Simulation summary

1. bare TiN(100) surface relative to an amorphous Si3N4 surface with NH2 and NH densities of 4.3 and 4.3 nm⁻², initial uptake of bis(ethylcyclopentadienyl)ruthenium after the inhibitor pyridine (100 Pa; a layer with a one-molecule gap in each cell wherever it stays), precursor at 10 Pa: transition-state theory on rev-vdW-DF2//r²SCAN+rVV10 (no better than guessing on published processes) (remark: this method missed its lab check on sticking probabilities; first steps on ideal surfaces, not a film's selectivity; one patch of a glass that a learned potential made; the slab has a lower form; this approach missed its lab check on selectivity; uptake on Si3N4 is rough; uptake on TiN(100) may be too low) lg of the uptake rate on TiN(100) relative to that on Si3N4, at 150 °C -46.7, lg of the uptake rate on TiN(100) relative to that on Si3N4, at 250 °C -37.7, lg of the uptake rate on TiN(100) relative to that on Si3N4, at 350 °C -31.5